Crystal; Method; Remark; Distance to the nearest Ir atom (at the easiest hop's saddle) [Å]; Height above the clean surface's outermost atom (at the easiest hop's saddle) [Å]; Bader charge (at the easiest hop's saddle) [e]; Magnitude of its Hirshfeld spin moment (at the easiest hop's saddle) [μB]
a single Ru adatom on Ir(111) under 1.5% of biaxial tension; r2SCAN+rVV10; functionals disagree on its spin; 2.40; 1.89; 0.35; 2.41